First-principles data

Formula  Symmetry  Case  Functional  Mean electron mass [electron masses]
YAlN2  P3m1  +2% biaxial strain in (0001), no Poisson relaxation  PBEsol  0.23